Simulation summary

When a lead dopant on an aluminum site in Ni3ZnAl2 (space group P4/mmm, tetragonal) (1 in 8) is calculated with GAM, the density of states within about 0.4 eV of the Fermi level is 0.519 states/eV per atom. When a neutral Nb vacancy (site 4 of 5) in TaNb14Mo (space group P4/mmm) (32-atom cell, from the pure elements) is calculated with hybrid DFT (HSE06) (remark: doubtful: it includes the strain energy of another functional's geometry), the formation energy is 2.6 eV. We ran DFT (PBEsol) on a (010)-oriented LiVTiSe4 surface (space group Cm, monoclinic) (6.9 Å film) and found that its surface energy is 0.6 J/m2. We ran hybrid DFT (HSE06) on a neutral aluminum interstitial in GaAlNP (space group Pmn21, orthorhombic) (32-atom cell, from the pure elements) (remark: doubtful: it includes the strain energy of another functional's geometry) and found that its formation energy is 3.1 eV. We ran r²SCAN+SOC on a (11-20)-oriented RaCa2As2 surface (space group P-3m1, trigonal) (12.2 Å film) (remark: doubtful: it includes the strain energy of another functional's geometry) and found that its surface energy is 0.7 J/m2. We ran AM05 on a (110)-oriented Ti3In surface (space group Fm-3m, cubic) (4.6 Å film) (remark: doubtful: it includes the strain energy of another functional's geometry) and found that its surface energy is 1.6 J/m2. We ran DFT (r2SCAN) on a freestanding sheet of HfSn2Se6 (space group R-3, rhombohedral) (1 layer) and found that its ionization energy is 6.4 eV. We ran r²SCAN+rVV10 on a freestanding sheet of Sn4PtS3Se7 (space group Cm, monoclinic) (1 layer) and found that its hole mass (harmonic mean over directions) is 0.523 m_e. When Li2MgZnN2 (space group R3m, rhombohedral) is calculated with hybrid DFT (HSE06), the calculated smallest direct gap is 2.637 eV and the hole mass (harmonic mean over directions) is 0.500 m_e. When a (001)-oriented pyrite-type FeTe2 surface (6.2 Å film) is calculated with DFT (PBEsol), the surface energy is 0.9 J/m2. When Ag3Zn6Ga2BO12 (space group I222, orthorhombic) is calculated with DFT (r2SCAN), the calculated band gap is 0.5 eV. We ran DFT (PBEsol) on YRu2Zn2C (space group P4/mmm, tetragonal) and found that its density of states within about 0.4 eV of the Fermi level is 0.473 states/eV per atom. When a carbon dopant on an oxygen site in Ti6O (space group P-31c, trigonal) (1 in 6) is calculated with hybrid DFT (HSE06), the density of states within about 0.4 eV of the Fermi level is 0.423 states/eV per atom. When a tungsten dopant on a bismuth site (3-fold site) in laitakarite (Bi4Se3) (space group R-3m, rhombohedral) (1 in 16) is calculated with DFT (LDA) (remark: doubtful: the moment doesn't fit the electron count, so bands are partly filled on this k-mesh), the net spin moment of the cell is 2.424 μB and the largest spin moment on one atom is 1.737 μB. We ran r²SCAN+SOC on a lead dopant on an antimony site in BaSbAs2 (space group C2/m, monoclinic) (1 in 8) (remark: doubtful: it includes the strain energy of another functional's geometry) and found that its substitution energy is 0.3 eV. We ran WC on the (010) surface of HgZn2SSe2 (space group Cm) (6.0 Å film) and found that its ionization energy is 5.6 eV. When Cu substituting for Fe in FeIn2Se4 (space group I-4) (1 in 5) is calculated with DFT (PBEsol), the density of states within about 0.4 eV of the Fermi level is 0.377 states/eV per atom, the spin polarisation near the Fermi level is -71.80 %, the net spin moment of the cell is 17 μB and the largest spin moment on one atom is 3.252 μB. We ran DFT (r2SCAN) on Zn3Al (space group R-3m, rhombohedral) and found that its volume is 15 Å³/atom. We ran SevenNet-l3i5 (machine-learned potential) on Y8Ni4Al3Ga (space group I4/mmm) and found that its highest zone-centre vibration of the computed cell is 249.7 cm⁻¹ and its energy of mixing from Y2NiGa and Y2NiAl in the P4/mmm structure is -0.855 meV/atom. We ran DFT (PBEsol) on a (100)-oriented HfTiCu3 surface (space group P4/nmm, tetragonal) (4.8 Å film) and found that its surface energy is 2.3 J/m2. When neutral antisite copper on the zinc sublattice (site 3 of 4) in Ru2CuZn9 (space group P4/mmm, tetragonal) (48-atom cell, from the pure elements) is calculated with r²SCAN+SOC (remark: doubtful: it includes the strain energy of another functional's geometry), the formation energy is 0.2 eV. When a freestanding sheet of Lu2SnCl2 (space group P-3m1, trigonal) (1 layer) is calculated with DFT (r2SCAN) (remark: doubtful: it includes the strain energy of another functional's geometry), the formation energy is -1.6 eV/atom. When Y6AsS5 (space group C2/m, monoclinic) is calculated with DFT (r2SCAN), the bulk modulus is 95 GPa. We ran MS-B86bl on P substituting for N (next to 6 V) in Ti2V2CN3 (space group R-3m) (1 in 12) and found that its density of states within about 0.4 eV of the Fermi level is 0.374 states/eV per atom, its spin polarisation near the Fermi level is 7.81 %, its net spin moment of the cell is 3.177 μB and its largest spin moment on one atom is 1.588 μB.